DFT results

DFT (r2SCAN) gives Sr3Ca2Au in Immm, No. 71 a volume of 45.3 Å³ per atom. DFT (r2SCAN) gives MgRh2RuO6 in R3 a volume of 10.5 Å³ per atom. r2SCAN+rVV10 predicts that CaAg2SnSe4 in I222, No. 23 has a volume of 26.0 Å³ per atom. DFT (r2SCAN) gives Au4InSb in P2/c, No. 13 a volume of 21.4 Å³ per atom.